Calculated properties

| crystal | symmetry | theory | calculated density [g/cc] | average nearest-neighbor distance [angstrom] | lattice parameter along the a axis [angstrom] | b-axis lattice constant [angstrom] | c [angstrom] | average nearest-neighbor distance around P (CN = 6) [angstrom] |
|---|---|---|---|---|---|---|---|---|
| Ta₃Nb₃P₂N₄ | P1 | DFT (PBE) | 10.20 | 2.277 | 4.324 | 5.836 | 6.871 | 2.403 |